First-principles data

| crystal | symmetry | functional | highest F on-site moment magnitude within atom-centered spheres [Bohr magnetons] |
|---|---|---|---|
| Ca₄LiF₁₀ | #12 | HSE06 | 0.48 |